BeCd2O3 [Cmc21]
functional: r2SCAN meta-GGA
powder d: 6.50 pm/V
largest d with pump and harmonic polarised alike: 14.8 pm/V
Miller ratio: 0.148 pm/V

PrZr3F15 [R3m]
functional: r2SCAN meta-GGA
powder d: 0.24 pm/V
largest d with pump and harmonic polarised alike: 0.38 pm/V
Miller ratio: 0.080 pm/V

Y4CaS7 [Cm]
functional: r2SCAN meta-GGA
powder d: 3.12 pm/V
largest d with pump and harmonic polarised alike: 6.40 pm/V
Miller ratio: 0.025 pm/V

Cu3TeS3F [R3m]
functional: r2SCAN meta-GGA
powder d: 93.4 pm/V
largest d with pump and harmonic polarised alike: 139 pm/V
Miller ratio: 0.146 pm/V

GaZnON [Pca21]
functional: r2SCAN meta-GGA
powder d: 1.57 pm/V
largest d with pump and harmonic polarised alike: 3.73 pm/V
Miller ratio: 0.028 pm/V

MgZrS3O12 [R3c]
functional: r2SCAN meta-GGA
powder d: 1.01 pm/V
largest d with pump and harmonic polarised alike: 1.39 pm/V
Miller ratio: 0.273 pm/V

w-BAs
functional: r2SCAN meta-GGA
powder d: 5.47 pm/V
largest d with pump and harmonic polarised alike: 10.3 pm/V
Miller ratio: 0.010 pm/V

Mg2SeS [I-42d]
functional: r2SCAN meta-GGA
powder d: 1.93 pm/V
largest d with pump and harmonic polarised alike: 2.64 pm/V
Miller ratio: 0.070 pm/V

In2S3 [Cm]
functional: r2SCAN meta-GGA
powder d: 12.9 pm/V
largest d with pump and harmonic polarised alike: 23.5 pm/V
Miller ratio: 0.064 pm/V

AlYCO [P63mc]
functional: r2SCAN meta-GGA
powder d: 16.6 pm/V
largest d with pump and harmonic polarised alike: 30.1 pm/V
Miller ratio: 0.088 pm/V

SnIn2CaO6 [R3]
functional: r2SCAN meta-GGA
powder d: 1.28 pm/V
largest d with pump and harmonic polarised alike: 1.66 pm/V
Miller ratio: 0.045 pm/V

Be2CdSe3 [Fdd2]
functional: r2SCAN meta-GGA
powder d: 8.93 pm/V
largest d with pump and harmonic polarised alike: 12.4 pm/V
Miller ratio: 0.073 pm/V